{"compound": "rock-salt HfN", "space_group": "No. 225", "system": "+3.6% shear strain between [001] and [110]", "method": "MS2", "near-Fermi-level density of states (DOS, window half-width ≈ 0.2 eV) [states/eV per atom]": 0.289, "mean Fermi speed [10⁵ m/s]": 11.14, "strain energy per atom [meV per atom]": 5.799, "tangential stress [GPa]": 4.448}
{"compound": "trigonal hafnium niobium tantalum nitride (HfNb2TaN4)", "space_group": "No. 156", "system": "on the lattice of HfNb2VN4", "method": "MS0", "near-Fermi-level density of states (DOS, window half-width ≈ 0.2 eV) [states/eV per atom]": 0.168}
{"compound": "orthorhombic ordered GeS0.5Se0.5Te", "space_group": "No. 44", "method": "DFT (LDA)", "near-Fermi-level density of states (DOS, window half-width ≈ 0.2 eV) [states/eV per atom]": 0.540}
{"compound": "tetragonal hafnium vanadium carbide (Hf3VC4)", "space_group": "No. 139", "system": "on the lattice of Hf3TaC4", "method": "BEEF-vdW", "near-Fermi-level density of states (DOS, window half-width ≈ 0.2 eV) [states/eV per atom]": 0.392}
{"compound": "tetragonal TaCoAl5 intermetallic", "space_group": "No. 123", "method": "r2SCAN+SOC", "near-Fermi-level density of states (DOS, window half-width ≈ 0.2 eV) [states/eV per atom]": 0.440}
{"compound": "orthorhombic V4AlMo3 intermetallic", "space_group": "No. 69", "method": "DFT-HSE06", "near-Fermi-level density of states (DOS, window half-width ≈ 0.2 eV) [states/eV per atom]": 0.475, "G_Hill [GPa]": 89.10, "Young's modulus (Voigt–Reuss–Hill average) [GPa]": 236.4, "Hill-averaged Poisson ratio": 0.327, "polycrystalline longitudinal sound velocity [km s⁻¹]": 6.738, "isotropic aggregate VS [km s⁻¹]": 3.419}
{"compound": "Hf3Ga5", "space_group": "Pmmm", "method": "DFT-r2SCAN", "near-Fermi-level density of states (DOS, window half-width ≈ 0.2 eV) [states/eV per atom]": 0.423}
{"compound": "cubic VRuFe4 intermetallic", "space_group": "No. 216", "system": "on the lattice of TaRuFe4", "method": "AM05", "remark": "doubtful", "near-Fermi-level density of states (DOS, window half-width ≈ 0.2 eV) [states/eV per atom]": 1.511, "spin polarization near the Fermi level [%]": -18.99, "maximum atom-resolved spin moment [Bohr magnetons]": 2.030}
{"compound": "rhombohedral Mg2Cu3S4Te", "space_group": "No. 160", "system": "-1.5% uniaxial strain along [0001]", "method": "DFT-PBEsol", "near-Fermi-level density of states (DOS, window half-width ≈ 0.2 eV) [states/eV per atom]": 0.638, "strain energy per atom [meV per atom]": 1.319, "uniaxial normal stress (compression negative) [GPa]": -1.314}
{"compound": "hexagonal tin iron germanide (SnFe3Ge2)", "space_group": "No. 191", "method": "DFT-r2SCAN", "near-Fermi-level density of states (DOS, window half-width ≈ 0.2 eV) [states/eV per atom]": 0.540, "spin polarization near the Fermi level [%]": -3.06, "maximum atom-resolved spin moment [Bohr magnetons]": 2.407}
{"compound": "trigonal strontium iridium rhodium oxide (SrIrRhO6)", "space_group": "No. 149", "method": "DFT (LDA)", "near-Fermi-level density of states (DOS, window half-width ≈ 0.2 eV) [states/eV per atom]": 0.939, "maximum atom-resolved spin moment [Bohr magnetons]": 0.000}
{"compound": "tetragonal Hf4PtPd intermetallic", "space_group": "No. 123", "method": "PBEsol+SOC", "near-Fermi-level density of states (DOS, window half-width ≈ 0.2 eV) [states/eV per atom]": 0.582}
{"compound": "trigonal Pd2AgSn2 intermetallic", "space_group": "No. 164", "method": "DFT-HSE06", "near-Fermi-level density of states (DOS, window half-width ≈ 0.2 eV) [states/eV per atom]": 0.249}
{"compound": "tetragonal Hf4MoPd intermetallic", "space_group": "No. 123", "system": "on the lattice of Ti4MoPd", "method": "DFT (LDA)", "near-Fermi-level density of states (DOS, window half-width ≈ 0.2 eV) [states/eV per atom]": 0.902}
{"compound": "hexagonal titanium arsenide (TiAs)", "space_group": "No. 187", "system": "-3% biaxial strain in the (0001) plane", "method": "DFT-r2SCAN", "near-Fermi-level density of states (DOS, window half-width ≈ 0.2 eV) [states/eV per atom]": 0.313, "mean Fermi speed [10⁵ m/s]": 3.949, "spin polarization near the Fermi level [%]": 8.46, "maximum atom-resolved spin moment [Bohr magnetons]": 0.657, "strain energy per atom [meV per atom]": 19.19, "direction-averaged in-plane stress σip (positive for tension) [GPa]": -6.103}
{"compound": "rhombohedral ordered Sr0.5Ca0.5Br", "space_group": "No. 166", "method": "DFT-HSE06", "near-Fermi-level density of states (DOS, window half-width ≈ 0.2 eV) [states/eV per atom]": 0.308, "mean Fermi speed [10⁵ m/s]": 4.627}
{"compound": "Sr2AuAl", "space_group": "R3m", "method": "DFT-r2SCAN", "near-Fermi-level density of states (DOS, window half-width ≈ 0.2 eV) [states/eV per atom]": 0.794, "mean Fermi speed [10⁵ m/s]": 3.931}
{"compound": "ScRuNiZn", "space_group": "Pmmm", "method": "vdW-DF", "near-Fermi-level density of states (DOS, window half-width ≈ 0.2 eV) [states/eV per atom]": 0.478, "mean Fermi speed [10⁵ m/s]": 4.276}
{"compound": "AuAgCu2", "space_group": "I4/mmm", "method": "DFT-PBEsol", "near-Fermi-level density of states (DOS, window half-width ≈ 0.2 eV) [states/eV per atom]": 0.291, "mean Fermi speed [10⁵ m/s]": 10.94, "G_Hill [GPa]": 38.03, "Young's modulus (Voigt–Reuss–Hill average) [GPa]": 105.5, "elastic tensor component C11 [GPa]": 205.7, "elastic tensor component C12 [GPa]": 114.3}
{"compound": "IrPdCuAl", "space_group": "F-43m", "system": "+1% uniaxial strain along [110]", "method": "LAK", "near-Fermi-level density of states (DOS, window half-width ≈ 0.2 eV) [states/eV per atom]": 0.354, "mean Fermi speed [10⁵ m/s]": 5.815}
{"compound": "tetragonal calcium lithium indium sulfide (CaLi2InS4)", "space_group": "No. 121", "method": "BEEF-vdW", "near-Fermi-level density of states (DOS, window half-width ≈ 0.2 eV) [states/eV per atom]": 0.975}
{"compound": "V2CIn", "space_group": "P63/mmc", "method": "LAK", "near-Fermi-level density of states (DOS, window half-width ≈ 0.2 eV) [states/eV per atom]": 0.629}
{"compound": "rhombohedral TiNb4 intermetallic", "space_group": "No. 166", "method": "DFT (LDA)", "near-Fermi-level density of states (DOS, window half-width ≈ 0.2 eV) [states/eV per atom]": 1.520}
{"compound": "tetragonal Nb2VMn3 intermetallic", "space_group": "No. 123", "system": "+2% biaxial strain in the (110) plane", "method": "SOGGA", "near-Fermi-level density of states (DOS, window half-width ≈ 0.2 eV) [states/eV per atom]": 0.396, "strain energy per atom [meV per atom]": 11.65, "direction-averaged in-plane stress σip (positive for tension) [GPa]": 7.026}